First-principles data

1. monoclinic ZnAl2Te2Se2 (C2, no. 5), at a temperature of 600 K: r2SCAN+rVV10 κL along a in a single 100 nm grain 2.4 W/mK, κL ∥ b (within one 100 nm grain) 2.1 W/mK, lattice thermal conductivity along the c axis within a single 100 nm grain 2.2 W/mK
2. β-vanadyl phosphate (Pnma, no. 62), at a temperature of 300 K: r2SCAN κL along a in a single 100 nm grain 2.5 W/mK, κL ∥ b (within one 100 nm grain) 7.2 W/mK, lattice thermal conductivity along the c axis within a single 100 nm grain 2.7 W/mK
3. monoclinic BaB2S4 (Cc, no. 9), at a temperature of 600 K: r2SCAN κL along a in a single 100 nm grain 0.60 W/mK, κL ∥ b (within one 100 nm grain) 0.46 W/mK, lattice thermal conductivity along the c axis within a single 100 nm grain 1.3 W/mK
4. CaMnTeO6 (P312), at 300 K: r2SCAN+U κL along a in a single 100 nm grain 10 W/mK, κL ∥ b (within one 100 nm grain) 10 W/mK, lattice thermal conductivity along the c axis within a single 100 nm grain 4.0 W/mK
5. tetragonal ordered Mg0.25Cd0.5Zn0.25Se (I-4, no. 82), at a temperature of 300 K: r2SCAN+rVV10 κL along a in a single 100 nm grain 2.5 W/mK, κL ∥ b (within one 100 nm grain) 2.5 W/mK, lattice thermal conductivity along the c axis within a single 100 nm grain 2.2 W/mK
6. orthorhombic SrNb2O4 (Pbcm, no. 57), at a temperature of 600 K: r2SCAN κL along a in a single 100 nm grain 11 W/mK, κL ∥ b (within one 100 nm grain) 2.9 W/mK, lattice thermal conductivity along the c axis within a single 100 nm grain 10 W/mK
7. monoclinic NdCrOSe2 (C2/m, no. 12), at a temperature of 300 K: r2SCAN κL along a in a single 100 nm grain 3.9 W/mK, κL ∥ b (within one 100 nm grain) 6.4 W/mK, lattice thermal conductivity along the c axis within a single 100 nm grain 3.4 W/mK
8. tetragonal BiCrWO6 (P42nm, no. 102), at a temperature of 300 K: r2SCAN+U κL along a in a single 100 nm grain 3.3 W/mK, κL ∥ b (within one 100 nm grain) 3.3 W/mK, lattice thermal conductivity along the c axis within a single 100 nm grain 2.4 W/mK